Calculated properties

r²SCAN gives the silver palladium selenide Ag5PdSe5 (C2/m, No. 12) an Ag 4d projected DOS at the Fermi level (states/eV per Ag atom) of 0.14, a Pd 4d projected DOS at the Fermi level (states/eV per Pd atom) of 0.30 and a Se 4p projected DOS at the Fermi level (states/eV per Se atom) of 0.51.
r2SCAN+rVV10 predicts that the 119Sn Mössbauer spectrum of cesium silver tin chloride CsAg2SnCl8 (P-1, No. 2) has an isomer shift at Sn nuclei (CaSnO3 or SnO2 standard) of 0.70 mm/s, a QS(Sn) of -0.26 mm/s, a V_zz at the Sn nucleus of 2.77 ×10²¹ V/m² and a Sn quadrupolar asymmetry parameter η_Q of 0.92.